First-principles data

crystal, symmetry, system, theory, remark, result
*SiH2I2 → *SiH2I + *I on NiSi2(111) (Si-terminated), -, -, RPBE//rev-vdW-DF2, -, energy of the transition state relative to the gas-phase reactant 0.67 eV
amorphous SiO2 with 4.1 OH per nm², -, "Mo(CO)6 adsorbed on a full inhibitor layer of butyltrihydroxysilane (bound by Si(nBu)(OH)3 + H* → SiC4H11O2* + H2O; 2.8 per nm²), less one molecule per cell,, 1.45 nm² cell", ωB97M-V//r2SCAN+rVV10, not checked against measurements; one patch of a glass that a learned potential made; the slab has a lower form, molecular adsorption energy (negative if bound) -0.87 eV
Si_Al at the 180° (10-10) domain wall in wurtzite AlN, -, "the zigzag inversion boundary IDB*, at +4% biaxial strain across the polar axis, charge +1, one defect per 94 Å² of wall", r2SCAN+rVV10, -, shortest bond of Si (at its best place at the wall) 1.78 Å; Bader charge of Si (at its best place at the wall) 3.13 e; shortest bond of Si (in its preferred domain) 1.78 Å; Bader charge of Si (in its preferred domain) 3.12 e
"SiH2I2 on Si-terminated MnP-type RhSi(011), axes b < a < c", -, -, rev-vdW-DF2, "some starts fell apart, so it may be short-lived", shortest bond from adsorbate I to surface Rh 3.21 Å; I-Si bond length within the adsorbate 2.48 Å; longest Si-H bond length within the adsorbate 1.53 Å
Al in place of Hf paired with a vacancy of O at the 180° domain wall on (010) in polar orthorhombic (Pca21) HfO2, -, "with the tetragonal pattern reversed and the polar layers in register, which is locally Pbca, charge +1, defect at (0, 0, 0) and (-0.25, -0.25, -0.25) of the non-polar parent's cell, 3-fold O site, one defect per 53 Å² of wall", r2SCAN+rVV10, the defect changes its form as the wall passes, shortest bond of Al (at its best place at the wall) 1.83 Å; Bader charge of Al (at its best place at the wall) 2.59 e; shortest bond of Al (in its preferred domain) 1.83 Å; Bader charge of Al (in its preferred domain) 2.59 e
α-Al2O3, -, "H_i-N_O pair, charge +1, C1 symmetry, local vibrational mode: the highest of 2, mainly a stretch of N-H", RPBE at r2SCAN's lattice, -, harmonic wavenumber 3220 cm-1
perovskite-type SrHfO3, -, "(001) film at +1% biaxial strain, space group Pnma", r2SCAN+rVV10, not checked against measurements, mean bond length of Sr 2.707 Å; shortest bond of Sr 2.529 Å; effective coordination number of Sr 8.3; largest displacement of Sr from its ideal site 0.14 Å; mean bond length of Hf 2.085 Å; shortest bond of Hf 2.069 Å
gas-phase reaction CH3C(O)OH + Si(OH)(OSiH3)3 → H2O + Si(OSiH3)3(OC(O)(CH3)), -, second reactant: a molecular model of a lone silanol; surface modeled: silica, ωB97M-V//ωB97X-D3(BJ), not checked against measurements, reaction enthalpy at 298 K -3.5 kJ/mol; Gibbs energy of reaction at 100 °C and 1 bar 14.5 kJ/mol; Gibbs energy of reaction at 200 °C and 1 bar 18.9 kJ/mol; Gibbs energy of reaction at 300 °C and 1 bar 23.1 kJ/mol; Gibbs energy of reaction at 400 °C and 1 bar 27.2 kJ/mol
LuMo6S8, R-3, r2SCAN structure, PBEsol, -, ballistic conductance per area (across the (0001) plane) 0.253 ×10¹⁵ S/m²; ballistic conductance per area (across the (10-10) plane) 0.0975 ×10¹⁵ S/m²; ballistic conductance per area (across the (11-20) plane) 0.0975 ×10¹⁵ S/m²; ballistic conductance per area (across the (10-11) plane) 0.166 ×10¹⁵ S/m²
silicon-alloyed rutile TiO2 containing 1 Si in place of Ti per 8 formula units, -, "stress-free, space group C2/m", HSE06 on r2SCAN+rVV10 geometries, not checked against measurements, computed band gap 3.43 eV
β-Si3N4, -, "point defect P_N, charge -1, spin 1/2, on the N site with 3 Si at a mean 1.74 Å, about C1 symmetry, nucleus: N with 3 Si at 1.70 to 1.75 Å, 1.75 Å from the atom with the most spin", PBEsol on HSE06 geometries, this charge is never the stable one, isotropic ¹⁴N hyperfine coupling a 73.8 MHz; axial ¹⁴N hyperfine coupling b (A∥ = a + 2b) 3.16 MHz; net spin on the atom (in its Voronoi cell) 0.089 electrons
ZnInGaO4, R3m, "point defect W_Ga, ordered model, charge +3, no free-carrier scattering, 1e20 defects/cm³, averaged over directions", PBEsol (partly with r2SCAN force constants) + T-matrix and Boltzmann transport, "the same calculation in r2SCAN missed its lab check on dopants that give free carriers; the defect's scattering is probably a little low; the real, disordered material conducts heat much less well", lattice thermal conductivity at 300 K (with only the defect's force-constant change) 18.7 W/(m K)